Calculated properties

formula & space group & case & method & remark & A_iso(¹³⁹La) [MHz] & axial component T of the ¹³⁹La A-tensor (A∥ = a_iso + 2T) [MHz] \\
\hline
hexagonal lanthanum oxide & P-3m1 & nearest-neighbor Y(La)–O(i) pair, charge -1, spin 1/2, about Cs symmetry, nucleus: La with 7 O at 2.28 to 2.77 Å, 4.65 Å from the atom with the most spin & PBEsol on HSE06 geometries & this charge is never the stable one; the isotropic part lacks core polarization & 20.1 & 2.40 \\